Calculated properties

Within PBEsol on HSE06 geometries, Ni_Hf in hafnon (hafnium orthosilicate) (charge 0, spin 1, about C1 symmetry, nucleus: Ni with 6 O at 2.02 to 2.21 Å, part of the defect and with the most spin) (remark: transition-metal guests' couplings missed their lab check; much of the isotropic part may be the PAW potential's error; the orbital term is left out, and may be large) is found to have an isotropic ⁶¹Ni hyperfine coupling a of 59.1 MHz.